tetragonal Rh₁₄CrHf (P4/mmm, tetragonal) was studied in DFT-r2SCAN, where its partial DOS of Hf 5d states at EF per eV and Hf atom equals 0.29, its partial DOS of Cr 3d states at EF per eV and Cr atom equals 0.78 and its partial DOS of Rh 4d states at EF per eV and Rh atom equals 1.07.
Within DFT-r2SCAN, tetragonal ZnMgCaSr (P4mm, tetragonal) is found to have a plasma frequency ωp of 4.43 eV, an rms Fermi velocity ⟨v_F²⟩^(1/2) of 5.41 ×10⁵ m/s, a bulk resistivity × electron mean free path of 15.2 ×10⁻¹⁶ Ω m², a smallest intraband plasma frequency of 4.04 eV, a maximum Drude plasma frequency of 4.61 eV and a resistivity–mean free path product along the best axis of 14.9 ×10⁻¹⁶ Ω m².
CsBa(BH4)3 (P21212) was studied in r2SCAN shifted to the HSE06 gap, where its refractive index na at 589 nm equals 1.62, its b-axis refractive index at 589 nm equals 1.62 and its refractive index n in the crystallographic c direction at λ = 589 nm equals 1.63.
Pd2Ag8Au (C2/m) was studied in DFT-r2SCAN, where its cell volume per atom equals 16.8 Å3/atom.
Within DFT-r2SCAN, orthorhombic AgMgY (Pnma, orthorhombic) is found to have a density of states at the Fermi level of 0.61 per eV per atom.
trigonal Ni₆Sc₂Si (P-3m1, trigonal) was studied in DFT-r2SCAN, where its spectral width of the indefinite-permittivity range equals 0.00 eV and its ⟨ε2^inter⟩ (800–2500 nm) equals 45.
monoclinic V₂UNa₃S₆ (C2/m, monoclinic) was studied in r2SCAN shifted to the HSE06 gap, where its static index of refraction (electronic only) equals 2.75, its electronic dielectric constant equals 7.58, its refractive index at a wavelength of 589 nm equals 2.93, its optical birefringence (λ → ∞) equals 0.630, its refractive-index anisotropy at 589 nm equals 0.885 and its photon energy at which the direct absorption coefficient reaches 1 μm⁻¹ equals 1.54 eV.
Cu2NbSe4 (P-42m) was studied in r2SCAN+rVV10, where its avg. Bader vol. (Cu) equals 14.5 Å3, its avg. Bader vol. (Nb) equals 14.8 Å3 and its avg. Bader vol. (Se) equals 30.9 Å3.
tetragonal Pt₇TiSi₂ (I4/mmm, tetragonal) was studied in DFT-r2SCAN, where its plasma frequency ωp equals 4.18 eV, its rms Fermi velocity ⟨v_F²⟩^(1/2) equals 6.48 ×10⁵ m/s, its bulk resistivity × electron mean free path equals 19.6 ×10⁻¹⁶ Ω m², its smallest intraband plasma frequency equals 3.47 eV, its maximum Drude plasma frequency equals 4.50 eV and its resistivity–mean free path product along the best axis equals 17.3 ×10⁻¹⁶ Ω m².
tetragonal AuRb₅Br₄ (I4/mmm, tetragonal) was studied in r2SCAN+rVV10, where its energy spacing of the two uppermost valence bands equals 0.93 eV.
Within DFT-r2SCAN, monoclinic InLa₃O₃ (C2/m, monoclinic) is found to have a ρλ figure of merit along the worst transport axis of 779 ×10⁻¹⁶ Ω m².
Within DFT-r2SCAN, tetragonal Rh₄MgY₂Si₃ (P-4m2, tetragonal) is found to have an avg. Bader vol. (Y) of 15.0 Å3, an avg. Bader vol. (Mg) of 5.4 Å3, an avg. Bader vol. (Rh) of 22.3 Å3 and an avg. Bader vol. (Si) of 14.8 Å3.
orthorhombic Ga₂Pt₃Sr₃ (Pnma, orthorhombic) was studied in DFT-r2SCAN, where its ΔHf equals -0.94 eV/atom.
Within r2SCAN+rVV10, Cs2Tl2SnBr6 (C2/m) is found to have a computed smallest direct band-gap energy Eg,dir of 2.81 eV and a computed band gap with SOC of 2.54 eV.
Within r2SCAN with spin–orbit coupling, KAlTiO4 (P31c) is found to have a valence-band spin splitting of 0.00 meV and a CB spin splitting of 0.00 meV.
cubic Hg₃SrNa₄F₁₂ (Im-3, cubic) was studied in DFT-r2SCAN, where its Na–F nearest-neighbor distance equals 2.20 angstrom, its Hg–F nearest-neighbor distance equals 2.21 angstrom and its Sr–F nearest-neighbor distance equals 2.79 angstrom.
orthorhombic AlGa₂Au₃ (Pmmn, orthorhombic) was studied in DFT-r2SCAN, where its ΔHf equals -0.24 eV/atom.
Within DFT-r2SCAN, monoclinic Ga₆TiSc₅ (C2/m, monoclinic) is found to have a partial DOS of Sc 3d states at EF per eV and Sc atom of 0.64, a partial DOS of Ti 3d states at EF per eV and Ti atom of 0.82, a partial DOS of Ga 4s states at EF per eV and Ga atom of 0.027 and a partial DOS of Ga 4p states at EF per eV and Ga atom of 0.20.
Within r2SCAN+rVV10, tetragonal InCu₂Bi₂O₄Te₂ (I4/mmm, tetragonal) is found to have a ρλ figure of merit along the worst transport axis of 720 ×10⁻¹⁶ Ω m².
Ta5Ge3 (I4/mcm) was studied in DFT-r2SCAN, where its dNN(Ge–Ge) equals 2.55 angstrom and its Ta–Ge nearest-neighbor distance equals 2.58 angstrom.
orthorhombic BaLi₂Si (Pmmn, orthorhombic) was studied in DFT-r2SCAN, where its 5p-projected electron count per Ba site in the occupied bands equals 6.0, its occupied Ba 5p band center relative to the Fermi level equals -14.21 eV, its 3p-projected electron count per Si site in the occupied bands equals 4.3 and its occupied Si 3p band center relative to the Fermi level equals -1.30 eV.
zinc-blende BeS (F-43m) was studied in DFT-r2SCAN, where its avg. Bader vol. (Be) equals 2.0 Å3 and its avg. Bader vol. (S) equals 26.9 Å3.
tetragonal CaTlRbCl₄ (I4mm, tetragonal) was studied in r2SCAN+rVV10, where its avg. Bader vol. (Rb) equals 29.4 Å3, its avg. Bader vol. (Tl) equals 35.3 Å3, its avg. Bader vol. (Ca) equals 12.2 Å3 and its avg. Bader vol. (Cl) equals 34.9 Å3.
Within r2SCAN shifted to the HSE06 gap, orthorhombic ZnGeAsP (I2₁2₁2₁, orthorhombic) is found to have a refractive index na at 589 nm of 3.94, a b-axis refractive index at 589 nm of 3.92 and a refractive index n in the crystallographic c direction at λ = 589 nm of 3.98.